Computed values

HSE06@PBE run on GeSb₂Te₄ (GST124), sheet (remark: doubtful) finished: IP = 4.71 eV
r²SCAN run on Sn3S2Se4, sheet, +1.6% biaxial strain in its plane (remark: doubtful) finished: IP = 6.47 eV
PBEsol+SOC run on WSSe, sheet (remark: doubtful) finished: IP = 4.89 eV
LDA run on Sb₂SeTe₂, sheet, biaxial strain ε∥ = +1.2% (remark: doubtful) finished: IP = 5.22 eV
GGA-PBEsol run on W₂S₃Se, sheet, uniaxial strain of -1% in the sheet plane, transverse to the shortest primitive vector (remark: doubtful) finished: IP = 5.35 eV
GGA-PBE run on MoTe₂ (molybdenum ditelluride), sheet finished: IP = 4.88 eV
MS2 run on GeSb₂Se₄, sheet (remark: doubtful) finished: IP = 4.91 eV
r²SCAN run on MoTeSe, sheet finished: IP = 5.20 eV
GGA-PBEsol run on ZrHfS₂Se₂, sheet finished: IP = 5.91 eV
r²SCAN run on WPCl, sheet (remark: doubtful) finished: IP = 6.61 eV
HSEsol run on GaSe (gallium selenide), sheet, +1.6% uniaxial strain along the shortest lattice vector finished: IP = 6.41 eV
HSE run on WSeTe, sheet, in the unit cell of TiSeTe finished: IP = 5.39 eV
GGA-PBEsol run on Al₂SeS, sheet, biaxial strain ε∥ = +0.75% (remark: doubtful) finished: IP = 6.05 eV
GGA-PBE run on BiSb₃Se₄Te₂, sheet, biaxial strain ε∥ = -1.6% finished: IP = 5.51 eV
r²SCAN+D3(BJ) run on CaCl₂ (calcium chloride), sheet, uniaxial strain of -1.5% in the sheet plane, transverse to the shortest primitive vector finished: IP = 8.61 eV
HSE06@PBE run on AlIn4GaTe3Se3, sheet (remark: doubtful) finished: IP = 5.86 eV
revPBE+SOC run on Sb₂Se₂Te, sheet, biaxial strain ε∥ = +0.75% (remark: doubtful) finished: IP = 5.32 eV
revPBE run on ZrPtS₂Se₂, sheet, εyy = +3%, other strain components zero, y in-plane and ⊥ shortest lattice vector (remark: doubtful) finished: IP = 5.34 eV
GGA-PBEsol run on GaTe (gallium telluride), sheet finished: IP = 5.34 eV
r²SCAN run on VS₂ (vanadium disulfide), sheet (remark: doubtful) finished: IP = 5.77 eV
r²SCAN run on BN (boron nitride), sheet, biaxial strain ε∥ = +0.8% finished: IP = 6.07 eV
HSE06@PBE run on Bi₄SeTe₅, sheet, uniaxial strain of +1.2% in the sheet plane, transverse to the shortest primitive vector finished: IP = 5.56 eV
PBE+D3(BJ)-ATM+SOC run on GeSSe, sheet, biaxial strain ε∥ = +4% (remark: doubtful) finished: IP = 6.37 eV
GGA-PBEsol run on Sb₂STe₂, sheet, biaxial strain ε∥ = +1.5% (remark: doubtful) finished: IP = 5.85 eV
LDA run on CdTeMoO₆, sheet, uniaxial strain of -1.5% in the sheet plane, transverse to the shortest primitive vector finished: IP = 8.20 eV
GGA-PBE run on SnZnSSe, sheet (remark: doubtful: it relaxed to a cell whose proportions differ from the given one's by over 8%) finished: IP = 5.31 eV
revPBE run on SnGeSe₄, sheet finished: IP = 5.72 eV
SCAN run on PtS₂ (platinum disulfide), sheet finished: IP = 6.65 eV
r²SCAN run on GeSb₂S₂Te₂, sheet, biaxial strain ε∥ = +0.8% (remark: doubtful) finished: IP = 6.46 eV
GGA-PBEsol run on YInSe2Cl2, sheet (remark: doubtful) finished: IP = 6.63 eV
GGA-PBEsol run on InTe, sheet finished: IP = 5.05 eV
HSE run on Sc₂Ge₂Se₅, sheet finished: IP = 5.78 eV